Calculated properties

We ran PET-OMAD-S (machine-learned potential) on Al2 C1 N1 Ti4 in P3̄m1 (uniaxial strain ε = -1.5% along [11̄00]) and found that its energy relative to the unstrained cell is 2.189 meV/atom and its uniaxial stress, positive in tension is -3.571 GPa.
When ordered Hf₀.₅Ti₀.₅N in P6̄m2 (-1% equibiaxial strain in (101̄0)) is calculated with DFT (PBEsol) (remark: doubtful), the energy relative to the unstrained cell is 4.330 meV/atom.
When ordered Hf₀.₃₇₅Ti₀.₆₂₅N in Pmmm (uniaxial strain ε = -0.8% along [100]) is calculated with PET-OMAD-S (machine-learned potential), the energy relative to the unstrained cell is 1.141 meV/atom and the uniaxial stress, positive in tension is -4.561 GPa.
When Ba2 Fe1 Nb1 O6 in P4/mmm (-2% equibiaxial strain in (001)) is calculated with PET-OMat-S (machine-learned potential), the energy relative to the unstrained cell is 10.57 meV/atom and the mean in-plane stress, positive in tension is -6.303 GPa.
We ran SevenNet-0 (machine-learned potential) on Hf1 O8 Ti2 W1 in Pm (-0.5% equibiaxial strain in (001)) and found that its energy relative to the unstrained cell is 0.336 meV/atom and its mean in-plane stress, positive in tension is -0.973 GPa.
We ran DFT (PBEsol) on HgZnSe2 in R3m (+2% biaxial strain in the (0001) plane, other dimensions held) and found that its energy relative to the unstrained cell is 6.711 meV/atom and its mean in-plane stress, positive in tension is 2.288 GPa.
We ran CHGNet 0.3.0 (machine-learned potential) on VGe3 in Pm-3n (-0.75% uniaxial strain along [111]) and found that its energy relative to the unstrained cell is -6.906 meV/atom and its uniaxial stress, positive in tension is 6.141 GPa.
When Bi8Se3S in P3m1 (+2.4% uniaxial strain along [0001]) is calculated with GFN1-xTB (tight binding) (remark: doubtful: it relaxed to a cell whose proportions differ from the given one's by over 8%), the energy relative to the unstrained cell is 1.235 meV/atom and the uniaxial stress, positive in tension is 0.696 GPa.
When Si5 Sn1 in P3m1 (-2.4% equibiaxial strain in (0001)) is calculated with DFT (PBEsol), the energy relative to the unstrained cell is 13.57 meV/atom and the mean in-plane stress, positive in tension is -3.962 GPa.
We ran DFT (r2SCAN) on Al1 Ga2 In2 Sb5 in R3m (-0.75% equibiaxial strain in (0001)) and found that its energy relative to the unstrained cell is 1.171 meV/atom and its mean in-plane stress, positive in tension is -0.811 GPa.
We ran DFT (PBEsol) on Al2 Ga1 In3 N6 in Cm (under uniaxial strain of -3% in the [100] direction, other dimensions fixed) and found that its energy relative to the unstrained cell is 10.20 meV/atom and its uniaxial stress, positive in tension is -8.059 GPa.
We ran DFT (PBEsol) on MgTiS3 in P1 (+2.25% shear strain between [100] and [010]) and found that its energy relative to the unstrained cell is 0.913 meV/atom and its shear stress is 0.673 GPa.
When Al1 Ga1 In1 P3 in P3m1 (under +3% shear between [0001] and [112̄0]) is calculated with DFT (PBEsol), the energy relative to the unstrained cell is 2.229 meV/atom and the shear stress is 1.079 GPa.
When zinc-blende BP in F4̄3m (-2.4% equibiaxial strain in (110)) is calculated with MACE-MPA-0 (machine-learned potential), the energy relative to the unstrained cell is 15.22 meV/atom and the mean in-plane stress, positive in tension is -8.969 GPa.
When a sheet of Ga2SeS (+1% uniaxial strain along a shortest lattice vector) is calculated with PET-OMat-S (machine-learned potential), the energy relative to the unstrained cell is 0.561 meV/atom and the uniaxial stress, positive in tension is 0.622 N/m.
When Hf1 Se4 Sn1 in P3̄m1 (-1.6% equibiaxial strain in (0001)) is calculated with MACE-MPA-0+D3(BJ) (machine-learned potential), the energy relative to the unstrained cell is 5.198 meV/atom and the mean in-plane stress, positive in tension is -2.134 GPa.
We ran DFT (PBE) on ordered Cd₀.₅Zn₀.₅O in P3m1 (+1.5% equibiaxial strain in (0001)) and found that its energy relative to the unstrained cell is 2.599 meV/atom and its mean in-plane stress, positive in tension is 1.991 GPa.
We ran CHGNet 0.3.0 (machine-learned potential) on B6 P1 in R3̄m (+1% equibiaxial strain in (101̄0)) and found that its energy relative to the unstrained cell is 1.095 meV/atom and its mean in-plane stress, positive in tension is 1.997 GPa.
When Co3 Fe1 in Cmmm (+2.4% equibiaxial strain in (001)) is calculated with MEAM (force field), the energy relative to the unstrained cell is 14.15 meV/atom and the mean in-plane stress, positive in tension is 8.838 GPa.
When ferruccite (NaBF₄) in Cmcm ((100) biaxial strain, ε∥ = +1%, ε⊥ = 0) is calculated with DFT (PBEsol), the energy relative to the unstrained cell is 0.189 meV/atom and the mean in-plane stress, positive in tension is 0.577 GPa.
When Co1 Fe1 Nb1 Si1 in F4̄3m (uniaxial strain ε = -1.5% along [110]) is calculated with CHGNet 0.3.0 (machine-learned potential), the energy relative to the unstrained cell is -1.071 meV/atom and the uniaxial stress, positive in tension is 0.238 GPa.
When Ga1 Sb1 (uniaxial strain ε = -0.75% along [110]) is calculated with PET-MAD-S 1.6 (machine-learned potential), the energy relative to the unstrained cell is 0.445 meV/atom and the uniaxial stress, positive in tension is -0.616 GPa.
We ran DFT (PBE) on La2 O6 W1 in I4̄2m (+1% equibiaxial strain in (001)) and found that its energy relative to the unstrained cell is 1.244 meV/atom and its mean in-plane stress, positive in tension is 1.182 GPa.
We ran DFT (PBE) on Au1 In2 Ni1 in P2/m ((100) biaxial strain, ε∥ = +1.5%, ε⊥ = 0) (remark: doubtful) and found that its energy relative to the unstrained cell is 5.357 meV/atom.